Calculated properties

compound & case & method & remark & product-state bond length of the newly formed Co–O bond [Å] \\
\hline
OH-terminated α-cristobalite SiO$_{2}$(101), 4.9 single SiOH/nm² & reaction O-H* + CoCp2 → O-Co(C5H5)* + CpH (first ligand exchange), 1.63 nm² cell & r2SCAN+rVV10 & its electronic state is in doubt & 1.82 \\